Simulation summary

The lithium-sulfur pair (Li$_{Ga}$–S$_{N}$) in alpha-gallium mononitride (charge 0, spin 1/2, about Cs symmetry, nucleus: Ga with 4 N at 1.93 to 1.94 Å, 1.94 Å from the atom with the most spin, mean of 2 alike) was studied in DD-PBE0 on HSE06 geometries, where its quadrupole coupling eQVzz/h of ⁶⁹Ga equals 11.2 MHz and its net spin on the atom (in its Voronoi cell) equals -0.006 electrons.